{"compound": "clean antimony-terminated silicon (001) surface, 2×1", "system": "reaction As (adatom) + Sb (top layer) → As (top layer) + Sb (adatom) (incorporation of an adatom), 2.36 nm² simulation cell", "method": "r²SCAN+rVV10", "remark": "not checked against measurements", "incorporation energy (negative if favorable) [eV]": -0.52}
{"compound": "clean Si(001)-2×1", "system": "reaction P (adatom) + Si (top layer) → P (top layer) + Si (adatom) (incorporation of an adatom), 2.36 nm² cell", "method": "r²SCAN+rVV10", "remark": "not checked against measurements", "incorporation energy (negative if favorable) [eV]": -0.40}
{"compound": "clean AlAs(110) surface", "system": "reaction Si (adatom) + Al (top layer) → Si (top layer) + Al (adatom) (incorporation of an adatom), 1.36 nm² simulation cell", "method": "ωB97M-V//r²SCAN+rVV10", "remark": "not checked against measurements", "incorporation energy (negative if favorable) [eV]": 0.13}
{"compound": "clean Si(001)-(2×1) under −3.0% biaxial strain", "system": "reaction As (adatom) + Si (top layer) → As (top layer) + Si (adatom) (incorporation of an adatom), 2.22 nm² simulation cell", "method": "RPBE//r²SCAN+rVV10", "remark": "not checked against measurements", "incorporation energy (negative if favorable) [eV]": -0.39}
{"compound": "clean GaN(10-10) surface", "system": "reaction Be (adatom) + Ga (top layer) → Be (top layer) + Ga (adatom) (incorporation of an adatom), 1.32 nm² simulation cell", "method": "RPBE//r²SCAN+rVV10", "remark": "not checked against measurements", "incorporation energy (negative if favorable) [eV]": -2.25}
{"compound": "clean GaAs(110)", "system": "reaction P (adatom) + As (top layer) → P (top layer) + As (adatom) (incorporation of an adatom), 1.35 nm² cell", "method": "HSE06-D3(BJ)//r²SCAN+rVV10", "remark": "not checked against measurements", "incorporation energy (negative if favorable) [eV]": -0.13}
{"compound": "clean InN(10-10) surface", "system": "reaction Si (adatom) + In (top layer) → Si (top layer) + In (adatom) (incorporation of an adatom), 1.61 nm² simulation cell", "method": "RPBE//r²SCAN+rVV10", "remark": "not checked against measurements; its electronic state is in doubt", "incorporation energy (negative if favorable) [eV]": -2.93}
{"compound": "clean Si(001)-2×1, with its top layer of Ge", "system": "reaction Pb (adatom) + Ge (top layer) → Pb (top layer) + Ge (adatom) (incorporation of an adatom), computational cell spanning 2.36 nm^2", "method": "rev-vdW-DF2//r²SCAN+rVV10", "remark": "not checked against measurements", "incorporation energy (negative if favourable) [eV]": 0.33}
{"compound": "clean Si(001)-2×1", "system": "reaction Ge (adatom) + Si (top layer) → Ge (top layer) + Si (adatom) (incorporation of an adatom), 2.36 nm² cell", "method": "HSE06-D3(BJ)//r²SCAN+rVV10", "remark": "not checked against measurements", "incorporation energy (negative if favorable) [eV]": 0.05}
{"compound": "clean Si(001)-2×1, with its top layer of Sb", "system": "reaction Al (adatom) + Sb (top layer) → Al (top layer) + Sb (adatom) (incorporation of an adatom), 2.36 nm² cell", "method": "HSE06-D3(BJ)//r²SCAN+rVV10", "remark": "not checked against measurements", "incorporation energy (negative if favourable) [eV]": 0.13}
{"compound": "clean Si(001)-(2×1)", "system": "reaction Sb (adatom) + Si (top layer) → Sb (top layer) + Si (adatom) (incorporation of an adatom), 2.36 nm² simulation cell", "method": "rev-vdW-DF2//r²SCAN+rVV10", "remark": "not checked against measurements", "incorporation energy (negative if favorable) [eV]": -0.28}
{"compound": "clean AlN(11-20) surface", "system": "reaction Ge (adatom) + Al (top layer) → Ge (top layer) + Al (adatom) (incorporation of an adatom), 1.07 nm² simulation cell", "method": "rev-vdW-DF2//r²SCAN+rVV10", "remark": "not checked against measurements", "incorporation energy (negative if favorable) [eV]": 1.14}
{"compound": "clean arsenic-terminated silicon (001) surface, 2×1", "system": "reaction Sn (adatom) + As (top layer) → Sn (top layer) + As (adatom) (incorporation of an adatom), 2.36 nm² simulation cell", "method": "rev-vdW-DF2//r²SCAN+rVV10", "remark": "not checked against measurements", "incorporation energy (negative if favorable) [eV]": 1.06}
{"compound": "clean GaN(11-20) surface", "system": "reaction In (adatom) + Ga (top layer) → In (top layer) + Ga (adatom) (incorporation of an adatom), 1.14 nm² simulation cell", "method": "HSE06-D3(BJ)//r²SCAN+rVV10", "remark": "not checked against measurements; includes a rearrangement of the surface", "incorporation energy (negative if favorable) [eV]": 1.12}
{"compound": "clean Ge(001)-(2×1)", "system": "reaction C (adatom) + Ge (top layer) → C (top layer) + Ge (adatom) (incorporation of an adatom), 2.56 nm² simulation cell", "method": "r²SCAN+rVV10", "remark": "not checked against measurements; includes a rearrangement of the surface", "incorporation energy (negative if favorable) [eV]": -0.80}
{"compound": "clean antimony-terminated silicon (001) surface, 2×1", "system": "reaction Bi (adatom) + Sb (top layer) → Bi (top layer) + Sb (adatom) (incorporation of an adatom), 2.36 nm² simulation cell", "method": "r²SCAN+rVV10", "remark": "not checked against measurements; includes a rearrangement of the surface", "incorporation energy (negative if favorable) [eV]": 0.21}
{"compound": "clean Si(001)-2×1", "system": "reaction In (adatom) + Si (top layer) → In (top layer) + Si (adatom) (incorporation of an adatom), 2.36 nm² cell", "method": "RPBE//r²SCAN+rVV10", "remark": "not checked against measurements; includes a change in the dimers' buckling and spins; includes a rearrangement of the surface", "incorporation energy (negative if favorable) [eV]": 0.96}